DFT results

Q: What does PBEsol on r²SCAN geometries give for migration of the cobalt interstitial in TiSi [Pnma, No. 62] (b < c < a) (remark: not checked against measurements)?
A: The Em along [010] is 1.82 eV, the migration barrier in all three dimensions is 2.13 eV and the solution energy at the highest saddle point, relative to bulk Co is 3.23 eV.

Task: estimate the r²SCAN result for Na on Mg's site next to Ti on Mg's site in MgO [Fm-3m] (charge +1, atom: Ti with 6 O at 1.93 to 2.04 Å, part of the defect).
Answer: QTAIM atomic charge of Ti in the ground state 2.28 e

Task: estimate the HSE06 result for the yttrium-vacancy pair (Y_Al–v_Al) in alpha-Al₂O₃ [R3̄c, No. 167] (charge 0, spin 1/2, about C1 symmetry, nucleus: Al with 6 O at 1.86 to 1.97 Å, part of the defect, 3.64 Å from the atom with the most spin) (remark: a lower, rearranged state exists; the isotropic part lacks core polarization).
Answer: principal ²⁷Al hyperfine coupling of smallest magnitude 0.30 MHz, aluminum-27 A-tensor principal value ranked second by magnitude -0.85 MHz and principal ²⁷Al hyperfine coupling of largest magnitude -0.87 MHz

Q: What does r²SCAN with semicore states give for the 78 O atoms in amorphous Ga-Zn-O with Ga:Zn = 1:5 (non-defective cell, melt-quench realization 5) (remark: such values missed their lab check; a learned potential made the glass)?
A: The ¹⁷O C_Q magnitude averaged over all sites is 3.09 MHz, the mean absolute ¹⁷O C_Q of the 22 OM3 sites (M = metal) is 4.47 MHz and the mean absolute ¹⁷O C_Q of the 54 OM4 sites (M = metal) is 2.54 MHz.

Task: estimate the r²SCAN on HSE06 geometries result for the oxygen-vacancy pair (O_N–v_N) in BN [F4̄3m, No. 216] (charge +1, spin 1/2, about Cs symmetry, nucleus: B with 4 N at 1.55 to 1.57 Å, 2.61 Å from the atom with the most spin, mean of 2 alike) (remark: this charge is never the stable one; in a test radical the isotropic part was over 25% off the all-electron value).
Answer: ¹¹B isotropic HFCC 5.91 MHz and b(¹¹B) (A∥ = a + 2b) 0.65 MHz

Q: What does r²SCAN on r²SCAN+rVV10 geometries give for intact adsorbed GaMe3 on clean GaAs(110) slab (coverage 0.74 × 10¹⁴ cm⁻²) (remark: at best metastable, as a reacted form is lower)?
A: The adsorbate-induced VL shift vs. the surface before adsorption is -0.03 eV.

Q: What does rev-vdW-DF2 give for a single Ti adatom on a free-standing 2H WSe₂ monolayer with 2% in-plane biaxial compression (remark: the same atoms are lower as another defect; not checked against measurements)?
A: The binding energy of the free neutral atom to the sheet (positive if bound) is 1.77 eV.

Q: What does r²SCAN+rVV10 give for the band of the O-H stretch of hydrogen-bonded OH bonded to Ti (the lower in wavenumber of 2 such; 2 modes per cell) on hydroxylated anatase TiO2(001), with 4.7 terminal OH per nm² (1.3 nm² cell) (remark: the real surface's full reconstruction is left out)?
A: The average length of the stretching bonds is 1.002 Å, the Cartesian interatomic force constant along the bond is 30.7 eV/Å² and the H-bond length d(H···O) is 1.57 Å.

Q: What does HSE06 ΔSCF on r²SCAN+rVV10 geometries give for a C atom (bonded to O and W; C-O 1.14 Å, C-W 2.05 Å; one of 2 alike) of intact adsorbed W(CO)6 on clean AlN(101̄0) slab (coverage 1.08 × 10¹⁴ cm⁻²) (remark: its lab check passed, but had no case like this; at best metastable, as a reacted form is lower; a bond of the surface opens)?
A: The C 1s binding energy (referenced to the vacuum level of the adsorbate-free surface, calibrated to one measured line) is 290.97 eV.

Q: What does PBEsol ΔSCF on r²SCAN+rVV10 geometries give for a C atom (in C4H12N2Ti; bonded to 3 H and N; C-N 1.44 Å) of the adsorbed product of the step Ti(NMe2)3* → Ti(NMe2)2* + NMe2* (earlier: Ti(NMe2)4 dissociates at its bond to NMe2) on bare Mo(110) surface (coverage 0.89 × 10¹⁴ cm⁻²) (remark: not checked against measurements; the product may have lower forms; the hole is probably overscreened in this small cell)?
A: The core-level C 1s binding-energy shift (relative to C bonded to 3 H and N in gaseous Ti(NMe2)4, a mean over 8 such atoms, after adding the adsorbate-free surface's work function) is -0.50 eV.

Task: estimate the r²SCAN result for N at the Σ9 (114)[11̄0] symmetric tilt boundary in face-centred cubic Ir (interstitial occupancy, solute areal density of 3.19×10¹⁴ cm⁻²) (remark: a lower structure may exist).
Answer: smallest distance between an nitrogen atom and any iridium atom 1.97 Å, net Bader charge of the N solute atom -0.89 e and grain boundary expansion relative to the clean boundary, measured along the boundary normal 0.14 Å

Q: What does r²SCAN ΔSCF on r²SCAN+rVV10 geometries give for an I atom (in H2ISi; bonded to Si) of reacted SiH2I2 (split into H2ISi (on N) and I (with no bond to the surface)) on Si(100)-(2×1), with one NH2 and one H on each dimer, and every NH2 on the same side of the row (coverage 0.85 per nm²) (remark: its lab check passed, but had no case like this; other products may be lower)?
A: The I 3d5/2 binding energy (referenced to the vacuum level of the adsorbate-free surface, calibrated to one measured line) is 624.88 eV.

Task: estimate the harmonic transition-state theory on RPBE//rev-vdW-DF2 result for the surface reaction Hf(HBr)(NH₂)Br₃_ads → Hf(NH₂)Br₃_ads + HBr_ads at the Hf/N-terminated (100) surface of HfN (remark: freeing the products takes more than this barrier; a reactant or product has no intact minimum).
Answer: log10 kf(200 °C) in s⁻¹ 12.3, log10 kf(300 °C) in s⁻¹ 12.3 and log10 kf(400 °C) in s⁻¹ 12.3

Task: estimate the PBEsol result for a kink in the step along [1-11] on the (110) surface of Ta [Im3̄m, No. 229] (modeled as a stepped and kinked (17 14 5̄) surface, not reconstructed, inter-kink distance = 12.3 Å, terrace width = 9.6 Å) (remark: not checked against measurements; not converged with the slab's thickness or the k-mesh; depends on the convention for the step's length, here its perpendicular projection).
Answer: kink formation energy (one of two distinct kink types) 178 meV

Task: estimate the RPBE//rev-vdW-DF2 result for the cyclo[CCHCHCHCH]* → cyclo[CCCHCHCH]* + H* step on η2-CuAl(001) (Al/Cu termination, axes b < c < a) (remark: not checked against measurements).
Answer: ΔrE for separately adsorbed species 0.50 eV

Q: What does r²SCAN+rVV10//rev-vdW-DF2 give for the reaction Si3H8* → SiH3SiH2SiH2* + H* on Si-terminated IrSi(011) (axes b < a < c) precovered with 5.1 F per nm² (1.57 nm² cell) (remark: the same calculation in rev-vdW-DF2 missed its lab check on clean surfaces' barriers)?
A: The reverse activation energy relative to the separately adsorbed products is 1.93 eV.

Task: estimate the r²SCAN+rVV10 result for a surface F atom (bonded to Ga, and to Mo of the adsorbate; level with the adsorbate-free surface's top heavy atom) beside reacted MoO2Cl2 (turned into Cl2FMoO2 (with F from the slab, on F and Ga)) on GaN(10-10), with one F on each top Ga and one H on each top N (coverage 1.01 per nm²) (remark: other products may be lower).
Answer: d_F-Ga 1.80 Å and r(F_surf–Mo_ads) 2.47 Å

Q: What does ωB97M-V//ωB97X-D3(BJ) give for the gas-phase abstraction SiH2I2 + SiCl3 → SiH2I + SiCl3I (remark: this method missed its lab check on activation energies)?
A: The enthalpy of activation at 298 K (doublet pathway, from separated reactants) is 16.1 kJ/mol.

Task: estimate the r²SCAN-D4/SMD//B3LYP-D4 result for the reaction of NH₂OH, via its O atom, with the MoO₃ cluster model MoO₂(OH)-OMoO₂OH that breaks the Mo–O bond in aqueous solution (3 additional explicit water molecules, 1 M etchant, pathway in which the metal first binds the incoming group) (remark: this method missed its lab check; the change with temperature is unreliable; the metal has fewer neighbors than in many solids, so may react far more easily than its film; the metal may hold too few waters; ωB97M-V's barriers on metals are below measured ones; forms with a further bridge, which can be much lower, were left out).
Answer: base-10 logarithm of the per-bond Eyring rate in s⁻¹ at 80 °C and an etchant concentration of 1 mol L⁻¹ 7.5

Task: estimate the r²SCAN+rVV10 result for a ferroelectric o-phase (Pca21) Hf₀.₅Zr₀.₅O₂ (111) layer between two grounded Ru (0001) contacts (6 cation planes thick, ordered alloy, hcp Ru strained to fit the film, single domain, polarization counted from cubic fluorite, with Ga in place of all the outermost cations and 1/2 O removed for each outermost cation at its top interface, polarized toward the top interface) (remark: not checked against measurements; an interface reacted).
Answer: out-of-plane polarization ratio P_mid-film/P_bulk 124 %

Q: What does rev-vdW-DF2 give for Al/Rh-terminated RhAl(110) with B in a subsurface interstitial position (energetically most favourable site 2.15–4.3 Å into the slab, at 1.3 B atoms per square nanometre) (remark: this method missed its lab check on pure metals)?
A: The boron absorption energy (gas reference: BH₃ minus 3/2 H₂, negative for exothermic uptake) is 2.11 eV and the energy referenced to boron adsorbed on the surface is 2.51 eV.

Task: estimate the HSE06 result for the carbon-lanthanum pair (C_O–La_Zr) in ordered Hf₀.₅Zr₀.₅O₂ [Pc, No. 7] (ordered phase of the alloy, minimum-energy defect configuration at each q) (remark: the supercell may bias an open shell's anisotropy; its two charges lie on unlike sites or axes; a charge isn't stable at this strain; not checked against measurements).
Answer: Fermi level above EV at which the stable charge state changes between 0 and -1, with +2% biaxial strain in the (001) plane 3.366 eV and ε(0/-1) − E_VBM under [100] uniaxial stress at +1% strain 3.277 eV

Task: estimate the PBE0-D3(BJ)//ωB97X-D3(BJ) result for the precursor complex in the gas-phase ligand metathesis of RhF₆ with Zn(C₂H₅)₂ giving Rh(C₂H₅)F₅ and Zn(C₂H₅)F (2S + 1 = 4) (remark: not checked against measurements).
Answer: enthalpy change from the free reactants at 298 K -357.3 kJ/mol

Q: What does HSE06 give for Mg_S in free-standing monolayer 2H-WS₂ (remark: such values missed their lab check)?
A: The (1+/2+) level relative to the valence band maximum is -0.39 eV, the (1+/2+) level's depth below the conduction band minimum is 2.75 eV, the ε(+2/+1) − E_vac is -6.50 eV, the (0/1+) level relative to the valence band maximum is 0.68 eV, the (0/1+) level's depth below the conduction band minimum is 1.68 eV and the ε(+1/0) − E_vac is -5.43 eV.